Relaxed structures from a DFT study of Sn on Hf's site in HfSiO4 (I41/amd)

They can include metastable forms and reference structures, such as a clean host or a free molecule. Learned potentials proposed many of the starting structures, and made any amorphous part.

A periodic cell (Hf29O120Si30Sn, charge -2), relaxed in HSE06:
180
Lattice="9.8718 3.2906 8.9562 3.2906 -9.8718 -8.9562 -3.2906 9.8718 -8.9562" pbc="T T T"
O -0.002 0.325 -16.522
Si 0 1.645 -15.619
O 1.229 -1.708 -15.224
O 1.22 1.646 -14.535
Hf 3.291 1.652 -14.18
O 3.291 -0.421 -13.775
O 0.003 3.732 -13.103
Si 3.298 -1.621 -12.689
Hf 0 1.645 -12.681
O 2.079 -4.903 -12.289
O 4.504 1.645 -12.275
O 2.081 1.652 -12.254
O 2.079 -1.588 -11.625
O 4.516 -1.582 -11.625
Si 3.288 -4.832 -11.199
Si 3.297 1.663 -11.193
Hf -0.016 4.939 -11.201
O -0.001 0.432 -10.776
O 6.598 0.428 -10.776
O 6.565 2.842 -10.799
O 0.001 2.858 -10.776
O 3.295 -3.569 -10.198
O 3.282 -5.939 -10.056
O 3.302 0.462 -10.108
O 3.281 2.872 -10.118
Sn 3.291 -8.226 -9.703
Hf 3.299 -1.603 -9.696
Si 0 1.645 -9.703
Si 6.586 1.647 -9.705
Hf 3.248 4.944 -9.709
O 1.227 -1.635 -9.287
O 5.374 -1.63 -9.285
O -1.227 4.926 -9.287
O 1.183 4.947 -9.297
O 5.214 4.94 -9.207
O 5.382 -4.918 -8.609
O 1.213 1.644 -8.629
O 7.78 1.627 -8.609
O 5.366 1.657 -8.638
O -1.197 8.21 -8.606
Hf 3.289 -4.953 -8.202
Si 6.581 -1.645 -8.208
Hf 3.293 1.661 -8.204
Si -0.018 4.942 -8.212
Si 6.477 4.933 -8.206
O 3.294 -2.847 -7.805
O 3.3 -0.419 -7.778
O 3.233 3.724 -7.78
O 3.227 6.162 -7.78
O 3.292 -6.906 -7.566
O -0.007 3.726 -7.151
O 6.594 -2.855 -7.132
O 6.569 -0.435 -7.132
O 6.549 3.725 -7.116
O 0.001 6.149 -7.13
O 6.558 6.142 -7.121
Hf 6.576 -4.936 -6.717
Si 3.297 -1.649 -6.72
Hf 0 1.645 -6.724
Hf 6.587 1.646 -6.717
Si 3.267 4.943 -6.716
Hf -0.005 8.234 -6.712
O 2.061 -4.874 -6.267
O 4.521 -4.87 -6.265
O 2.086 1.643 -6.302
O 8.641 1.579 -6.265
O 4.507 1.654 -6.324
O 2.079 8.242 -6.3
O 4.503 8.211 -6.3
O 4.49 4.955 -5.652
O 4.509 -1.667 -5.644
O 2.085 -1.647 -5.645
O 8.654 -1.623 -5.644
O 2.067 4.936 -5.63
O 8.652 4.935 -5.579
Si 3.29 -4.92 -5.218
Hf 6.581 -1.645 -5.224
Si 3.306 1.646 -5.231
Si 9.872 1.63 -5.218
Hf -0.006 4.936 -5.225
Hf 6.581 4.93 -5.224
Si 3.291 8.227 -5.224
O 0.001 0.425 -4.87
O -0.001 2.865 -4.87
O 6.583 -6.141 -4.804
O 6.603 -3.718 -4.805
O 6.559 0.427 -4.805
O 6.579 2.851 -4.804
O 0.019 7.028 -4.797
O 6.581 7.003 -4.819
O 9.806 -3.706 -4.184
O 3.357 0.415 -4.184
O 3.353 2.875 -4.182
O 3.282 -3.719 -4.125
O 9.88 0.429 -4.125
O 9.869 2.85 -4.147
O 3.275 7.015 -4.149
O 3.306 9.438 -4.15
Si 0 1.645 -3.786
Si 6.585 -4.929 -3.729
Hf 9.872 -1.651 -3.732
Hf 3.29 -1.64 -3.732
Si 6.577 1.639 -3.729
Hf 3.283 4.931 -3.737
Si 6.574 8.203 -3.733
O 1.211 -1.678 -3.333
O 5.371 -1.658 -3.317
O 7.791 -1.633 -3.317
O 5.368 4.937 -3.319
O 7.791 4.929 -3.298
O 1.206 4.96 -3.328
O 1.321 1.644 -2.883
O 5.355 -4.927 -2.67
O 7.807 1.636 -2.671
O 5.355 8.163 -2.669
O 7.793 8.169 -2.669
O 7.783 -4.932 -2.644
O 5.38 1.642 -2.644
Hf 9.889 -4.937 -2.247
Si 6.581 -1.645 -2.241
Hf 3.273 1.647 -2.247
Hf 9.887 1.643 -2.245
Si 6.575 4.918 -2.237
Hf 3.291 8.227 -2.241
O 3.278 -2.86 -1.811
O 9.854 -2.844 -1.84
O 3.308 -0.446 -1.84
O 9.884 -0.43 -1.811
O 3.307 3.739 -1.843
O 3.274 6.153 -1.82
O 6.566 -2.853 -1.164
O 6.597 -0.438 -1.164
O 6.591 3.709 -1.162
O 6.57 6.119 -1.152
O 6.578 10.15 -1.242
Hf 6.624 1.637 -0.753
Si 9.874 -1.65 -0.744
Si 3.289 -1.64 -0.744
Si 3.286 4.934 -0.749
Hf 6.573 8.184 -0.74
O 10.875 -4.945 -0.393
O 2.288 1.654 -0.393
O 4.657 1.641 -0.251
O 8.688 1.634 -0.341
O 4.498 8.211 -0.329
O 8.655 -1.662 0.327
O 4.508 -1.629 0.327
O 4.506 4.924 0.319
O 8.659 4.937 0.327
O 11.069 -1.629 0.351
Hf 6.581 -1.645 0.748
Si 9.889 1.639 0.744
Si 3.395 1.648 0.75
Hf 6.578 4.92 0.752
Hf 6.583 11.534 0.754
O 6.645 0.419 1.176
O 6.639 2.857 1.177
O 6.572 7.001 1.178
O 6.578 9.428 1.151
O 3.314 0.439 1.836
O 9.871 0.432 1.826
O 3.323 2.857 1.84
O 9.879 2.855 1.805
Hf 9.877 -1.653 2.244
Si 6.605 1.638 2.24
Si 6.575 8.23 2.236
O 5.364 4.927 2.632
O 7.785 4.939 2.654
O 5.382 1.626 3.304
O 7.805 1.645 3.326
O 7.787 8.228 3.311
Hf 9.878 1.645 3.731
Si 6.566 4.936 3.725
O 9.853 -0.446 4.159
O 6.519 3.707 4.775
Hf 6.589 1.65 5.219
O 8.665 1.621 5.628
O 8.551 4.938 6.073
Si 9.874 1.541 6.713
O 9.88 2.648 7.856

A periodic cell (Hf29O120Si30Sn, charge -1, net moment 1 μB), relaxed in HSE06:
180
Lattice="9.8718 3.2906 8.9562 3.2906 -9.8718 -8.9562 -3.2906 9.8718 -8.9562" pbc="T T T"
O 0 0.376 -16.628
Si 0 1.645 -15.64
O 1.22 -1.678 -15.241
O 1.215 1.646 -14.558
Hf 3.289 1.647 -14.178
O 3.291 -0.43 -13.768
O 0 3.73 -13.102
Si 3.294 -1.638 -12.688
Hf 0 1.645 -12.683
O 2.08 -4.925 -12.279
O 2.08 1.647 -12.261
O 4.503 1.643 -12.273
O 2.08 -1.626 -11.616
O 4.508 -1.623 -11.615
Si 3.29 -4.896 -11.196
Si 3.295 1.651 -11.192
Hf -0.006 4.938 -11.198
O 0 0.433 -10.777
O 6.588 0.43 -10.778
O 6.572 2.849 -10.79
O 0 2.858 -10.777
O 3.288 -6.053 -10.077
O 3.292 -3.664 -10.145
O 3.297 0.443 -10.113
O 3.288 2.862 -10.117
Sn 3.291 -8.227 -9.703
Hf 3.294 -1.632 -9.699
Si 0 1.645 -9.703
Si 6.583 1.645 -9.704
Hf 3.277 4.939 -9.707
O 1.217 -1.643 -9.288
O 5.371 -1.639 -9.286
O -1.217 4.933 -9.288
O 1.202 4.942 -9.292
O 5.309 4.937 -9.26
O 5.377 -4.925 -8.617
O 1.213 1.645 -8.628
O 7.786 1.634 -8.617
O 5.368 1.65 -8.631
O -1.203 8.217 -8.615
Hf 3.29 -4.945 -8.207
Si 6.581 -1.645 -8.209
Hf 3.293 1.651 -8.207
Si -0.005 4.94 -8.213
Si 6.541 4.935 -8.21
O 3.292 -2.851 -7.799
O 3.294 -0.428 -7.788
O 3.271 3.725 -7.79
O 3.268 6.153 -7.79
O 3.291 -6.958 -7.672
O 6.588 -2.856 -7.132
O 6.575 -0.435 -7.132
O -0.002 3.726 -7.144
O 6.57 3.725 -7.126
O 0.002 6.148 -7.132
O 6.573 6.145 -7.127
Hf 6.577 -4.936 -6.718
Si 3.293 -1.647 -6.718
Hf 0 1.645 -6.722
Hf 6.585 1.645 -6.718
Si 3.283 4.939 -6.717
Hf -0.003 8.229 -6.715
O 2.07 -4.904 -6.285
O 4.51 -4.902 -6.284
O 2.084 1.645 -6.303
O 4.506 1.649 -6.313
O 8.652 1.612 -6.284
O 2.079 8.232 -6.301
O 4.502 8.221 -6.301
O 4.505 -1.655 -5.642
O 2.081 -1.646 -5.642
O 8.657 -1.635 -5.642
O 2.075 4.936 -5.637
O 4.499 4.945 -5.645
O 8.656 4.935 -5.602
Si 3.29 -4.927 -5.221
Hf 6.581 -1.645 -5.225
Si 3.3 1.646 -5.228
Si 9.872 1.636 -5.221
Hf -0.002 4.934 -5.227
Hf 6.583 4.934 -5.222
Si 3.291 8.226 -5.224
O 6.582 -6.145 -4.807
O 6.591 -3.722 -4.807
O 0 0.43 -4.847
O 6.571 0.431 -4.807
O 0 2.861 -4.847
O 6.581 2.855 -4.807
O 0.009 7.018 -4.804
O 6.581 7.011 -4.812
O 9.838 -3.716 -4.165
O 3.324 0.425 -4.165
O 3.323 2.866 -4.164
O 3.287 -3.72 -4.136
O 9.875 0.43 -4.136
O 9.871 2.851 -4.146
O 3.285 7.015 -4.148
O 3.296 9.438 -4.148
Si 0 1.645 -3.765
Si 6.583 -4.933 -3.731
Hf 3.29 -1.641 -3.731
Hf 9.872 -1.649 -3.731
Si 6.58 1.643 -3.731
Hf 3.288 4.933 -3.734
Si 6.578 8.219 -3.732
O 1.211 -1.656 -3.323
O 5.371 -1.652 -3.317
O 7.792 -1.639 -3.317
O 1.209 4.944 -3.322
O 5.369 4.938 -3.317
O 7.791 4.934 -3.305
O 1.269 1.645 -2.777
O 5.364 -4.932 -2.661
O 7.799 1.642 -2.661
O 5.364 8.204 -2.659
O 7.792 8.207 -2.659
O 7.787 -4.935 -2.65
O 5.375 1.644 -2.65
Hf 9.881 -4.937 -2.242
Si 6.581 -1.645 -2.24
Hf 3.281 1.646 -2.242
Hf 9.877 1.643 -2.242
Si 6.577 4.931 -2.236
Hf 3.291 8.226 -2.24
O 3.286 -2.859 -1.818
O 9.861 -2.85 -1.832
O 3.301 -0.441 -1.832
O 9.877 -0.432 -1.818
O 3.3 3.733 -1.833
O 3.284 6.151 -1.822
O 6.575 -2.855 -1.163
O 6.587 -0.436 -1.163
O 6.584 3.719 -1.161
O 6.575 6.138 -1.157
O 6.58 10.245 -1.189
Hf 6.594 1.642 -0.75
Si 3.291 -1.643 -0.745
Si 9.872 -1.647 -0.745
Si 3.289 4.936 -0.748
Hf 6.578 8.213 -0.742
O 10.989 -4.938 -0.371
O 2.173 1.647 -0.371
O 4.563 1.644 -0.304
O 8.67 1.639 -0.336
O 4.5 8.221 -0.33
O 8.657 -1.652 0.329
O 4.505 -1.638 0.329
O 11.075 -1.636 0.341
O 4.504 4.931 0.325
O 8.659 4.936 0.328
Hf 6.581 -1.645 0.747
Si 3.331 1.646 0.747
Si 9.877 1.641 0.743
Hf 6.579 4.93 0.749
Hf 6.582 11.526 0.749
O 6.603 0.428 1.166
O 6.601 2.856 1.167
O 6.578 7.009 1.168
O 6.58 9.433 1.157
O 3.299 0.436 1.829
O 9.869 0.433 1.824
O 3.301 2.856 1.83
O 9.874 2.856 1.812
Hf 9.875 -1.648 2.241
Si 6.589 1.642 2.239
Si 6.579 8.228 2.238
O 5.366 4.932 2.643
O 7.787 4.936 2.653
O 5.373 1.636 3.311
O 7.797 1.645 3.319
O 7.791 8.227 3.314
Hf 9.874 1.647 3.729
Si 6.572 4.935 3.728
O 9.863 -0.437 4.152
O 6.549 3.715 4.792
Hf 6.584 1.648 5.222
O 8.663 1.637 5.634
O 8.603 4.936 6.179
Si 9.872 1.605 6.717
O 9.874 2.763 7.835

A periodic cell (Hf29O120Si30Sn, charge +1, net moment 1 μB), relaxed in HSE06:
180
Lattice="9.8718 3.2906 8.9562 3.2906 -9.8718 -8.9562 -3.2906 9.8718 -8.9562" pbc="T T T"
O 0.002 0.588 -16.809
Si -0.033 1.636 -15.589
O 1.203 -1.609 -15.265
O 1.204 1.619 -14.569
Hf 3.291 1.644 -14.175
O 3.294 -0.44 -13.766
O 0.043 3.705 -13.099
Si 3.29 -1.651 -12.687
Hf -0.002 1.628 -12.641
O 2.083 1.642 -12.264
O 4.505 1.649 -12.273
O 2.079 -4.999 -12.247
O 4.5 -1.65 -11.607
O 2.082 -1.649 -11.605
Si 3.29 -5.009 -11.172
Si 3.297 1.65 -11.193
Hf 0.003 4.938 -11.179
O 0.001 0.429 -10.766
O 6.583 0.435 -10.779
O 0 2.856 -10.769
O 6.595 2.859 -10.784
O 3.294 -3.766 -10.121
O 3.298 0.436 -10.118
O 3.296 2.861 -10.115
O 3.294 -6.207 -10.028
Hf 3.289 -1.629 -9.72
Si 0.001 1.644 -9.693
Si 6.588 1.649 -9.704
Hf 3.299 4.939 -9.696
O 1.211 -1.656 -9.292
O 5.365 -1.651 -9.285
O -1.209 4.943 -9.287
O 1.214 4.943 -9.286
O 5.403 4.932 -9.289
O 5.368 -4.935 -8.628
O 1.215 1.646 -8.622
O 5.378 1.652 -8.625
O 7.803 1.654 -8.626
O -1.222 8.235 -8.627
Hf 3.312 -4.836 -8.224
Si 6.582 -1.641 -8.212
Hf 3.297 1.657 -8.21
Si 0.002 4.942 -8.207
Si 6.621 4.934 -8.217
O 3.273 -2.83 -7.794
O 3.294 -0.419 -7.802
O 3.291 3.732 -7.794
O 3.293 6.151 -7.794
O 3.104 -6.811 -7.469
O 6.587 -2.851 -7.133
O 6.587 -0.428 -7.136
O 0.002 3.728 -7.135
O 6.61 3.725 -7.137
O 6.606 6.142 -7.135
O -0.006 6.153 -7.13
Hf 6.601 -4.927 -6.714
Si 3.292 -1.614 -6.713
Hf 0.003 1.641 -6.734
Hf 6.58 1.647 -6.718
Si 3.285 4.941 -6.715
Hf -0.001 8.23 -6.718
O 2.119 -5.032 -6.301
O 4.533 -4.859 -6.295
O 2.083 1.647 -6.304
O 4.506 1.653 -6.306
O 8.67 1.687 -6.308
O 2.073 8.226 -6.304
O 4.493 8.225 -6.301
O 2.079 -1.637 -5.642
O 4.504 -1.638 -5.643
O 8.663 -1.64 -5.638
O 2.074 4.942 -5.634
O 4.497 4.936 -5.64
O 8.639 4.869 -5.577
Si 3.354 -4.954 -5.201
Hf 6.587 -1.644 -5.225
Si 3.294 1.649 -5.229
Si 9.873 1.653 -5.216
Hf -0.003 4.929 -5.222
Hf 6.558 4.924 -5.209
Si 3.279 8.225 -5.222
O 6.578 -6.145 -4.808
O 6.601 -3.72 -4.803
O 0 0.418 -4.839
O 6.589 0.435 -4.811
O 0.002 2.848 -4.836
O 6.568 2.854 -4.804
O -0.009 7.004 -4.8
O 6.575 7.004 -4.813
O 3.266 -3.73 -4.155
O 3.299 0.435 -4.152
O 9.876 0.43 -4.154
O 9.867 -3.728 -4.146
O 9.877 2.849 -4.124
O 3.295 2.857 -4.147
O 3.283 7.013 -4.146
O 3.285 9.436 -4.147
Si 0.001 1.632 -3.778
Si 6.583 -4.933 -3.729
Hf 3.292 -1.638 -3.733
Hf 9.87 -1.65 -3.727
Si 6.58 1.641 -3.728
Hf 3.284 4.935 -3.726
Si 6.591 8.215 -3.734
O 1.211 -1.647 -3.322
O 5.367 -1.647 -3.318
O 7.793 -1.643 -3.314
O 1.208 4.876 -3.293
O 5.362 4.933 -3.311
O 7.785 4.939 -3.293
O 5.369 -4.925 -2.654
O 1.212 1.626 -2.694
O 5.375 8.234 -2.662
O 7.799 8.21 -2.654
O 7.791 -4.94 -2.646
O 5.368 1.639 -2.648
O 7.789 1.645 -2.648
Hf 9.858 -4.935 -2.25
Si 6.579 -1.646 -2.24
Hf 9.866 1.635 -2.234
Hf 3.298 1.653 -2.25
Si 6.57 4.934 -2.227
Hf 3.294 8.228 -2.239
O 3.286 -2.852 -1.828
O 9.872 -2.859 -1.817
O 3.273 -0.426 -1.825
O 9.873 -0.439 -1.826
O 3.293 3.726 -1.824
O 3.289 6.149 -1.823
O 6.582 -2.856 -1.16
O 6.571 -0.435 -1.161
O 6.567 3.722 -1.152
O 6.567 6.147 -1.152
O 6.585 10.31 -1.154
Sn -0.013 1.571 -0.886
Si 3.281 -1.64 -0.749
Si 9.876 -1.646 -0.742
Hf 6.566 1.644 -0.739
Si 3.294 4.937 -0.747
Hf 6.582 8.222 -0.746
O 11.122 -4.917 -0.361
O 4.451 1.646 -0.334
O 8.653 1.63 -0.331
O 2.013 1.692 -0.344
O 4.502 8.232 -0.335
O 8.659 -1.651 0.335
O 4.491 -1.642 0.33
O 11.084 -1.624 0.343
O 4.499 4.936 0.336
O 8.659 4.935 0.334
Hf 6.568 -1.645 0.738
Si 9.87 1.633 0.74
Si 3.235 1.654 0.743
Hf 6.581 4.937 0.751
Hf 6.581 11.514 0.756
O 6.566 0.432 1.158
O 6.57 2.854 1.16
O 6.585 7.026 1.162
O 6.584 9.453 1.169
O 3.254 0.439 1.817
O 9.881 0.421 1.822
O 9.87 2.846 1.813
O 3.245 2.861 1.826
Hf 9.83 -1.661 2.231
Si 6.572 1.642 2.237
Si 6.585 8.234 2.243
O 5.376 4.936 2.652
O 7.796 4.935 2.652
O 5.36 1.644 3.313
O 7.788 1.633 3.31
O 7.795 8.23 3.324
Hf 9.869 1.636 3.717
Si 6.586 4.934 3.73
O 9.91 -0.455 4.128
O 6.578 3.721 4.804
Hf 6.579 1.643 5.223
O 8.663 1.633 5.631
O 8.658 4.918 6.26
Si 9.872 1.629 6.705
O 9.869 2.838 7.804

A periodic cell (Hf29O120Si30Sn), relaxed in HSE06:
180
Lattice="9.8718 3.2906 8.9562 3.2906 -9.8718 -8.9562 -3.2906 9.8718 -8.9562" pbc="T T T"
O -0.002 0.427 -16.73
Si -0.002 1.645 -15.663
O 1.211 -1.652 -15.251
O 1.208 1.645 -14.582
Hf 3.285 1.643 -14.176
O 3.29 -0.438 -13.762
O -0.002 3.727 -13.098
Si 3.289 -1.651 -12.685
Hf -0.002 1.645 -12.682
O 2.078 -4.956 -12.269
O 2.078 1.643 -12.267
O 4.501 1.642 -12.271
O 2.078 -1.653 -11.606
O 4.499 -1.653 -11.606
Si 3.289 -4.966 -11.192
Si 3.291 1.64 -11.191
Hf 0.002 4.938 -11.192
O -0.002 0.433 -10.777
O 6.581 0.433 -10.779
O -0.001 2.858 -10.777
O 6.58 2.855 -10.781
O 3.289 -6.173 -10.096
O 3.289 -3.753 -10.115
O 3.29 0.427 -10.116
O 3.294 2.853 -10.115
Sn 3.289 -8.226 -9.701
Hf 3.287 -1.656 -9.702
Si -0.002 1.645 -9.701
Si 6.581 1.646 -9.701
Hf 3.3 4.934 -9.7
O 1.206 -1.65 -9.287
O 5.368 -1.648 -9.286
O -1.21 4.94 -9.287
O 1.216 4.937 -9.286
O 5.396 4.936 -9.287
O 5.368 -4.936 -8.622
O 1.211 1.645 -8.625
O 5.37 1.645 -8.624
O 7.791 1.645 -8.622
O -1.212 8.227 -8.621
Hf 3.288 -4.941 -8.2
Si 6.58 -1.645 -8.208
Hf 3.291 1.642 -8.21
Si 0.003 4.938 -8.211
Si 6.609 4.936 -8.21
O 3.289 -7.008 -7.774
O 3.287 -2.858 -7.796
O 3.288 -0.437 -7.795
O 3.297 3.725 -7.795
O 3.297 6.146 -7.796
O 6.58 -2.857 -7.131
O 6.579 -0.434 -7.131
O 0 3.725 -7.135
O 6.6 3.725 -7.133
O 0.002 6.148 -7.131
O 6.599 6.148 -7.132
Hf 6.578 -4.936 -6.716
Si 3.288 -1.647 -6.716
Hf -0.002 1.645 -6.72
Hf 6.581 1.645 -6.716
Si 3.294 4.936 -6.717
Hf -0.002 8.225 -6.715
O 2.076 -4.93 -6.295
O 4.5 -4.931 -6.295
O 2.08 1.646 -6.304
O 4.503 1.646 -6.305
O 8.659 1.64 -6.295
O 2.077 8.226 -6.3
O 4.5 8.227 -6.3
O 2.076 -1.648 -5.639
O 4.5 -1.648 -5.639
O 8.659 -1.643 -5.639
O 2.082 4.937 -5.64
O 4.506 4.937 -5.641
O 8.66 4.936 -5.626
Si 3.288 -4.933 -5.219
Hf 6.579 -1.645 -5.223
Si 3.291 1.646 -5.227
Si 9.871 1.643 -5.219
Hf 0 4.932 -5.226
Hf 6.583 4.938 -5.22
Si 3.289 8.226 -5.223
O 6.582 -6.149 -4.807
O 6.582 -3.725 -4.806
O -0.002 0.435 -4.819
O 6.577 0.434 -4.806
O -0.001 2.855 -4.819
O 6.577 2.858 -4.807
O 0 7.009 -4.805
O 6.578 7.019 -4.806
O 9.865 -3.724 -4.151
O 3.294 0.434 -4.151
O 3.295 2.858 -4.151
O 3.288 -3.722 -4.141
O 9.87 0.432 -4.141
O 9.87 2.855 -4.142
O 3.29 7.015 -4.145
O 3.288 9.438 -4.145
Si 6.581 -4.937 -3.729
Hf 3.289 -1.643 -3.729
Hf 9.87 -1.647 -3.729
Si -0.002 1.645 -3.739
Si 6.577 1.646 -3.729
Hf 3.29 4.935 -3.73
Si 6.58 8.232 -3.729
O 1.209 -1.625 -3.313
O 5.368 -1.646 -3.315
O 7.791 -1.645 -3.315
O 1.21 4.916 -3.313
O 5.368 4.939 -3.314
O 7.79 4.938 -3.311
O 5.371 -4.937 -2.651
O 1.217 1.646 -2.672
O 7.788 1.646 -2.651
O 5.369 8.234 -2.65
O 7.791 8.235 -2.65
O 7.792 -4.937 -2.65
O 5.367 1.647 -2.65
Hf 9.875 -4.937 -2.246
Si 6.579 -1.645 -2.238
Hf 3.284 1.646 -2.246
Hf 9.867 1.643 -2.236
Si 6.577 4.941 -2.235
Hf 3.289 8.226 -2.237
O 3.289 -2.855 -1.821
O 9.87 -2.857 -1.824
O 3.289 -0.434 -1.824
O 9.87 -0.436 -1.821
O 3.288 3.726 -1.825
O 3.288 6.148 -1.822
O 6.582 -2.857 -1.16
O 6.576 -0.433 -1.16
O 6.575 3.728 -1.159
O 6.578 6.154 -1.159
O 6.579 10.334 -1.158
Si 3.289 -1.643 -0.744
Si 9.87 -1.647 -0.744
Hf 6.568 1.647 -0.744
Si 3.287 4.936 -0.745
Hf 6.581 8.238 -0.746
O 11.107 -4.936 -0.35
O 2.052 1.645 -0.35
O 4.472 1.645 -0.331
O 8.652 1.644 -0.33
O 4.501 8.229 -0.329
O 4.501 -1.644 0.333
O 8.658 -1.647 0.333
O 11.08 -1.646 0.335
O 4.499 4.936 0.332
O 8.658 4.936 0.331
Hf 6.58 -1.645 0.747
Si 3.259 1.645 0.746
Si 9.865 1.643 0.746
Hf 6.577 4.939 0.747
Hf 6.58 11.522 0.756
O 6.572 0.435 1.161
O 6.571 2.856 1.161
O 6.581 7.018 1.161
O 6.581 9.439 1.16
O 3.269 0.434 1.824
O 9.866 0.433 1.825
O 3.268 2.856 1.823
O 9.868 2.856 1.821
Hf 9.871 -1.644 2.241
Si 6.574 1.645 2.239
Si 6.581 8.229 2.24
O 5.366 4.936 2.652
O 7.789 4.936 2.652
O 5.362 1.644 3.316
O 7.787 1.644 3.316
O 7.792 8.229 3.318
Hf 9.868 1.649 3.731
Si 6.577 4.935 3.729
O 9.869 -0.428 4.151
O 6.573 3.723 4.805
Hf 6.578 1.646 5.226
O 8.658 1.665 5.643
O 8.651 4.936 6.284
Si 9.87 1.675 6.72
O 9.87 2.883 7.816

A periodic cell (Hf29O120Si30Sn), relaxed in HSE06:
180
Lattice="9.8718 3.2906 8.9562 3.2906 -9.8718 -8.9562 -3.2906 9.8718 -8.9562" pbc="T T T"
O 0.001 0.426 -16.732
Si 0 1.645 -15.665
O 1.213 -1.652 -15.253
O 1.21 1.645 -14.585
Hf 3.287 1.643 -14.179
O 3.292 -0.438 -13.764
O 0 3.726 -13.1
Si 3.291 -1.651 -12.687
Hf 0 1.645 -12.684
O 2.08 -4.957 -12.271
O 2.08 1.643 -12.269
O 4.503 1.642 -12.273
O 2.08 -1.654 -11.609
O 4.501 -1.653 -11.609
Si 3.291 -4.966 -11.194
Si 3.293 1.64 -11.194
Hf 0.003 4.938 -11.195
O 0 0.433 -10.779
O 6.583 0.433 -10.781
O 0 2.857 -10.779
O 6.582 2.855 -10.783
O 3.291 -6.173 -10.098
O 3.291 -3.753 -10.117
O 3.292 0.427 -10.118
O 3.296 2.853 -10.117
Sn 3.291 -8.227 -9.704
Hf 3.289 -1.657 -9.704
Si 0 1.645 -9.703
Si 6.583 1.645 -9.704
Hf 3.302 4.934 -9.702
O 1.208 -1.65 -9.289
O 5.369 -1.649 -9.288
O -1.208 4.94 -9.289
O 1.218 4.937 -9.289
O 5.398 4.936 -9.29
O 5.37 -4.936 -8.624
O 1.213 1.645 -8.627
O 5.372 1.645 -8.627
O 7.793 1.645 -8.624
O -1.21 8.227 -8.623
Hf 3.29 -4.941 -8.202
Si 6.581 -1.645 -8.21
Hf 3.293 1.642 -8.212
Si 0.005 4.938 -8.213
Si 6.611 4.936 -8.212
O 3.291 -7.008 -7.776
O 3.289 -2.858 -7.798
O 3.29 -0.437 -7.797
O 3.299 3.725 -7.798
O 3.299 6.146 -7.798
O 6.582 -2.857 -7.133
O 6.581 -0.434 -7.133
O 0.002 3.725 -7.137
O 6.602 3.725 -7.135
O 0.004 6.148 -7.134
O 6.601 6.147 -7.135
Hf 6.579 -4.936 -6.719
Si 3.29 -1.647 -6.719
Hf 0 1.645 -6.722
Hf 6.583 1.645 -6.719
Si 3.296 4.936 -6.719
Hf 0 8.225 -6.718
O 2.078 -4.93 -6.297
O 4.502 -4.931 -6.297
O 2.082 1.645 -6.306
O 4.505 1.645 -6.307
O 8.66 1.64 -6.297
O 2.079 8.226 -6.303
O 4.502 8.227 -6.303
O 2.078 -1.648 -5.641
O 4.502 -1.648 -5.642
O 8.661 -1.643 -5.642
O 2.083 4.937 -5.643
O 4.508 4.937 -5.643
O 8.662 4.936 -5.629
Si 3.29 -4.933 -5.221
Hf 6.581 -1.645 -5.225
Si 3.293 1.646 -5.23
Si 9.872 1.643 -5.221
Hf 0.002 4.932 -5.228
Hf 6.585 4.938 -5.223
Si 3.291 8.226 -5.225
O 6.584 -6.149 -4.809
O 6.584 -3.725 -4.809
O 0 0.435 -4.822
O 6.579 0.434 -4.809
O 0.001 2.855 -4.822
O 6.579 2.858 -4.809
O 0.002 7.009 -4.807
O 6.58 7.019 -4.808
O 9.867 -3.725 -4.153
O 3.296 0.434 -4.153
O 3.297 2.858 -4.153
O 3.291 -3.722 -4.144
O 9.872 0.431 -4.144
O 9.872 2.854 -4.144
O 3.292 7.015 -4.148
O 3.29 9.438 -4.148
Si 6.583 -4.937 -3.732
Hf 3.291 -1.644 -3.732
Hf 9.872 -1.647 -3.732
Si 0 1.645 -3.742
Si 6.579 1.646 -3.732
Hf 3.292 4.935 -3.733
Si 6.582 8.232 -3.731
O 1.211 -1.625 -3.315
O 5.37 -1.646 -3.317
O 7.793 -1.645 -3.317
O 1.212 4.916 -3.316
O 5.369 4.939 -3.317
O 7.792 4.938 -3.313
O 5.373 -4.937 -2.653
O 7.794 -4.938 -2.652
O 1.219 1.645 -2.674
O 5.369 1.647 -2.652
O 7.79 1.646 -2.653
O 5.371 8.234 -2.652
O 7.792 8.235 -2.653
Hf 9.877 -4.937 -2.248
Si 6.581 -1.645 -2.24
Hf 3.286 1.646 -2.248
Hf 9.869 1.643 -2.238
Si 6.579 4.941 -2.237
Hf 3.291 8.226 -2.239
O 3.291 -2.855 -1.824
O 9.872 -2.857 -1.826
O 3.291 -0.434 -1.826
O 9.872 -0.436 -1.824
O 3.29 3.726 -1.827
O 3.29 6.147 -1.825
O 6.584 -2.857 -1.162
O 6.578 -0.433 -1.162
O 6.577 3.728 -1.161
O 6.58 6.154 -1.162
O 6.581 10.334 -1.161
Si 3.291 -1.644 -0.747
Si 9.872 -1.647 -0.747
Hf 6.57 1.647 -0.746
Si 3.289 4.936 -0.748
Hf 6.583 8.238 -0.748
O 11.109 -4.936 -0.352
O 2.053 1.645 -0.352
O 4.474 1.645 -0.333
O 8.654 1.644 -0.333
O 4.503 8.229 -0.332
O 4.503 -1.644 0.331
O 8.66 -1.647 0.331
O 11.082 -1.646 0.333
O 4.501 4.936 0.33
O 8.66 4.936 0.329
Hf 6.581 -1.645 0.745
Si 3.261 1.645 0.744
Si 9.867 1.643 0.743
Hf 6.579 4.939 0.744
Hf 6.582 11.522 0.754
O 6.574 0.435 1.158
O 6.573 2.856 1.158
O 6.582 7.018 1.159
O 6.583 9.439 1.158
O 3.271 0.434 1.821
O 9.868 0.433 1.823
O 3.27 2.856 1.821
O 9.87 2.856 1.819
Hf 9.872 -1.644 2.238
Si 6.576 1.645 2.237
Si 6.582 8.228 2.237
O 5.368 4.936 2.649
O 7.791 4.936 2.65
O 5.364 1.644 3.313
O 7.789 1.644 3.314
O 7.794 8.229 3.315
Hf 9.87 1.649 3.728
Si 6.579 4.935 3.727
O 9.871 -0.428 4.149
O 6.575 3.723 4.803
Hf 6.58 1.646 5.223
O 8.66 1.665 5.641
O 8.653 4.935 6.282
Si 9.871 1.675 6.718
O 9.872 2.883 7.814
